First-principles data

gaseous C3F3, name: trifluoropropargyl radical / CCSD(T)//ωB97X-D3(BJ) (remark: not checked against measurements) / VIE: 9.13 eV / vertical electron affinity: 1.11 eV / anion vertical detachment energy: 2.96 eV
quartz (silicon dioxide) (#154), N_i defect, charge -1 / r2SCAN (remark: such values missed their lab check) / initial-state O 1s BE shift vs. pristine bulk (one atom, 0.7 Å from defect center): -1.57 eV / initial-state O 1s BE shift vs. pristine bulk (one atom, 2.6 Å from defect center): -1.41 eV / initial-state O 1s BE shift vs. pristine bulk (one atom, 2.7 Å from defect center): -0.77 eV / O 1s E_B(defective) − E_B(pristine), initial state only, single atom, 3rd highest value of 3 kinds of site at 2.8 Å from the defect centre: -1.54 eV / O 1s BE shift vs. defect-free bulk in the initial-state approximation (single atom 2.8 Å from the defect centre, 2nd highest in value of 3 environments at this distance): -0.91 eV / initial-state O 1s BE shift vs. pristine bulk (one atom at 2.8 Å from the defect center, highest-valued of 3 distinct environments there): -0.85 eV
N on O's site in amorphous In-Ga-Zn oxide (In:Ga:Zn = 3:1:2), at an O site originally bonded to In at 2.08 Å, In at 2.09 Å, In at 2.12 Å, Fermi level at the conduction band minimum, against ½N2 and ½O2 / DD-PBE0 (remark: a learned potential made the glass; not checked against measurements, and a related check on crystals missed; one site in one model) / ΔE_f (charge +1): 5.81 eV / ΔE_f (charge -1): 3.99 eV
amorphous Si3N4 with 4.3 NH2 and 4.3 NH per nm², etch step (*N)3Si(NH2) + HF(g) → (*N)2SiF(NH2) + *NH (HF breaking the Si-N back bond, with a neighbouring group of the surface as the proton's relay), at the Si that starts bonded to N at 1.73, N at 1.73, N at 1.79 and N at 1.79 Å, whose 1.79 Å bond breaks, 1.16 nm² cell / r²SCAN+rVV10 (remark: one patch of a glass that a learned potential made; one site of one small amorphous model; the surface is metastable, as it has a lower form) / zero-point vibrational energy (ZPVE) correction to the barrier height from the adsorbed state: 0.04 eV / zero-point correction to the barrier measured from the separated reactants: 0.10 eV / ΔZPE_ads (before reaction): 0.07 eV
Si-doped t-Hf0.5Zr0.5O2 (P42/nmc, 6.25% Si on cation sites), clamped to the polar phase's (001) plane at +1% biaxial strain, in its own lowest orientation, one quasi-random Hf15Zr15Si2O64 cell / r²SCAN+rVV10 (remark: this method missed its lab check; the tetragonal cell is distorted, and is tetragonal only on average) / energy relative to the monoclinic film: 13.0 meV per formula unit
Al–Y co-doped polar o-phase ZrO2 (Pca2_1) with Al on 6.25% and Y on 6.25% of cation sites, compensated by vacancies on 3.12% of O sites, stress-free, one quasi-random Zr28Al2Y2O62 cell, single domain, axis 1 the long one and 3 along the polarization as counted from fluorite / LDA (remark: not checked against measurements; a more distorted form of the stress-free polar phase is lower) / stiffness matrix element C11: 326 GPa / stiffness matrix element C22: 369 GPa / stiffness matrix element C33: 340 GPa / stiffness matrix element C23: 128 GPa / stiffness matrix element C13: 116 GPa / stiffness matrix element C12: 148 GPa
clean Cu(111), surface Cu atom (bonded to 9 Cu, and to Ge of the adsorbate; level with the adsorbate-free surface's top heavy atom; one of 2 alike) beside reacted GeI4 (split into GeI (on Cu) and 3 × I (on Cu)), coverage 1.14 per nm² / r²SCAN+rVV10 (remark: other products may be lower) / shortest Cu–Cu bond length: 2.46 Å / longest Cu-Cu bond distance: 2.59 Å / surface–adsorbate Cu–Ge bond length: 2.39 Å
In-Ga-Zn oxide (amorphous, 2:2:1 metal atomic ratio), Ga atom (bonded to 5 O; 3.49 Å from the defect) at interstitial H (charge -1; as H on metal; nearest metals In at 1.8 Å, In at 1.9 Å, Ga at 2.7 Å, Ga at 3.2 Å and In at 3.4 Å) / r2SCAN (remark: not checked against measurements; a learned potential made the glass; usually not the lowest form at this charge; without the cell's charged background, about 0.2 eV higher per unit of positive charge; with the core hole its sign may differ) / Ga 1s binding energy shift in the initial-state approximation, relative to the Ga mean in the pristine film: -0.19 eV / ΔE_B(Ga 1s, initial state) with respect to the same site in the defect-free cell: -0.09 eV
Mo(110) with 8.0 O per nm² on its terrace, etch step *MoO + *O → MoO2(g) (the Mo is an adatom, and takes O from the terrace), 1.12 nm² cell / rev-vdW-DF2//r²SCAN+rVV10 (remark: not checked against measurements; the initial surface has a lower form) / surface reaction energy before product desorption: 0.15 eV / E_rxn to the adsorbed product (lowest-energy configuration found): -0.42 eV
(111) surface of iridium with 25% of its fcc hollows occupied by oxygen in a 2×2 superstructure, surface O atom (bonded to 3 Ir, and to Zr of the adsorbate; 0.2 Å above the adsorbate-free surface's top heavy atom) beside intact adsorbed ZrCp(NMe2)3, coverage 0.98 per nm² / r²SCAN+rVV10 / minimum O–Ir bond length: 2.12 Å / length of the longest oxygen–iridium bond: 2.15 Å / surface–adsorbate O–Zr bond length: 2.29 Å
gas-phase dissociative ionization e⁻ + RuMeCl2 → RuMeCl + Cl⁺ + 2 e⁻ / ωB97M-V//ωB97X-D3(BJ) (remark: not checked against measurements; a ground state's spin is unsure) / thermochemical threshold at 0 K: 16.58 eV
Ru(0001)-(2×2)-O surface (0.25 ML, hcp sites), reaction Ru(EtCp)2 → Ru(EtCp)* + EtCp* (dissociative adsorption), 1.01 nm² cell / transition-state theory on rev-vdW-DF2//r²SCAN+rVV10 (remark: r2SCAN+rVV10 missed its lab check on barriers) / log10 k_ads→TS (k in s⁻¹) at 100 °C: -1.0 / log10 k_ads→TS (k in s⁻¹) at 200 °C: 2.0 / log10 k_ads→TS (k in s⁻¹) at 300 °C: 3.9 / log10 k_ads→TS (k in s⁻¹) at 400 °C: 5.2
mono-Cl-terminated Si(100)-(2×1) (one Cl bonded to each dimer atom), etch step (*Si)SiCl3 + *Si-Cl → *Si-*Si + SiCl4(g), where the two that stay were already bonded before the step (SiCl4 leaving, with a neighbour's Cl; once the site has reacted with 2 HCl), 1.18 nm² cell / HSE06-D3(BJ)//r²SCAN+rVV10 with a ωB97M-V cluster correction (remark: r2SCAN+rVV10 missed its lab check on desorption; includes the strain of a crowded layer) / reaction energy to the separated products: 1.26 eV / product desorption energy: 0.47 eV
wurtzite Al0.75Sc0.25N with B on 4.17% of the cation sites, stress-free, one quasi-random Al34Sc12B2N48 cell / r²SCAN+rVV10 / Al effective coordination number: 4.0 / mean bond distance of Al to its bonded neighbours: 1.899 Å / Sc effective coordination number: 4.0 / mean bond distance of Sc to its bonded neighbours: 2.069 Å / B effective coordination number: 3.8 / mean bond distance of B to its bonded neighbours: 1.672 Å
(100) 180° domain wall in tetragonal PbTi0.500Zr0.500O3, one random arrangement of 180 sites / PBEsol on r²SCAN+rVV10 geometries (remark: not checked against measurements; the walls aren't all flat) / E_DW: 118 mJ/m² / average domain wall migration barrier per unit area for a one-step advance of a flat wall: 30 mJ/m²
grain-boundary Cu in fcc Rh, S11 (113)[1-10] symmetric tilt boundary, substituting on the most open Rh site, one solute atom per 0.84 nm² / r2SCAN (remark: this method missed its lab check) / impurity segregation energy with respect to the substitutional position in bulk Rh (negative = attractive): -0.09 eV
O-deficient, Zn-doped monoclinic ZrO2 (P21/c), 3.12% of cation sites holding Zn and 1.56% of O sites empty for charge neutrality, clamped to the polar phase's (001) plane at -2% biaxial strain, in its own lowest orientation, one quasi-random Zr31ZnO63 cell / PBEsol (remark: not checked against measurements) / shortest axis of the pseudocubic unit cell: 4.948 Å / intermediate-length cell edge in the pseudocubic setting: 5.146 Å / longest pseudocubic lattice parameter: 5.373 Å
low-density non-crystalline InGaZnO4 (mass density 4.75 g/cm³), In atom (neighbours O at 2.08, 2.09 and 2.16 Å; nearest metal Ga at 3.32 Å; 2.11 Å from the defect) with the most spin in its sphere at an O vacancy (charge +1; the missing O was bonded to 2 In and 1 Zn; nearest metals In at 2.1 Å, Zn at 2.5 Å, In at 2.5 Å, Ga at 3.1 Å and Ga at 3.6 Å) / LAK on r²SCAN geometries (remark: a learned potential made the glass; this form is never the stable one in HSE06) / N_s↑ − N_s↓ in the atom's PAW sphere: 0.168 electrons / p spin population ρ_p inside the atom's PAW sphere: 0.087 electrons / net spin of d character in the atom's projector augmented-wave sphere: -0.004 electrons
InP (F-43m) at a substitutional C doping level of 7.3×10²⁰ cm⁻³ (In-site dopant fraction x = 3.7%), periodic array of neutral dopants, at the undoped r2SCAN+rVV10 lattice, site symmetry 3m, no spin-orbit coupling / r2SCAN (remark: not checked against measurements; another form is close in energy, and other methods may prefer it) / VBM energy of the doped crystal relative to the pristine VBM, after alignment at the host cores: 0.021 eV / band-unfolding weight of the VBM state: 77 % / C character of the VBM: 2.0 % / spin splitting at the top of the valence band (E_minority − E_majority): -0.098 eV
SnO2 (P42/mnm) with P on 6.25% of the Sn sites (1.7×10²¹ cm⁻³), periodic array of neutral dopants, at the undoped r2SCAN lattice, no spin-orbit coupling / TASK on r²SCAN geometries (remark: the same calculation in HSE06 missed its lab check) / calculated band gap change of the undoped host at the same electron concentration in a jellium background: -0.030 eV / absorption-edge blueshift for the pristine host with as many added electrons and a uniform compensating background: 1.717 eV / m*_opt (undoped host + jellium, same electron concentration): 0.456 m_0 / unscreened plasma energy E_p of the undoped host with an equal conduction-electron density on a uniform positive background: 2.28 eV
anatase-phase TiO2, (001) film at +1% biaxial strain, space group I41/amd, the ideal anatase cell's axes a ≤ b, single domain at 0 K and fixed strain / PBEsol (remark: the same calculation in r2SCAN+rVV10 missed its lab check) / avg. static dielectric constant κ: 66.2 / static out-of-plane permittivity: 29.1 / static dielectric constant along a: 84.7 / b-axis static k value: 84.7 / total (ionic + electronic) dielectric constant in the c direction: 29.1
the reaction CH3OH* → CH3* + OH* on W(110) / rev-vdW-DF2 (remark: a structure isn't fully relaxed) / C-O bond length in the transition state (breaking bond): 2.17 Å / imaginary frequency of the transition state (magnitude, rigid slab): 362 cm-1 / net Bader charge on the adsorbate in the activated complex: -0.46 e / zero-point energy contribution to the forward activation barrier: -0.17 eV
reaction Si2H6* → SiH3SiH2* + H* on Si-terminated tetragonal MoSi2(112) precovered with 4.0 N(CH3)2 per nm², 1.24 nm² cell / RPBE//rev-vdW-DF2 (remark: the barrier may be too high, as the path starts above the reactants' lowest state; the saddle is mainly another motion than the bond's breaking; the reactant is unbound in this method, so this means little) / activation energy (E_a) relative to the adsorbed reactant state: 2.01 eV
an O vacancy in amorphous In-Ga-Zn oxide (In:Ga:Zn = 1:1:2), 162-atom sample no. 2, Fermi level at the conduction band minimum, against ½O2 / r2SCAN (remark: a learned potential made the glass; not checked against measurements) / E_f + E_m (lowest formation energy, long-range migration barrier), q = +2: 3.24 eV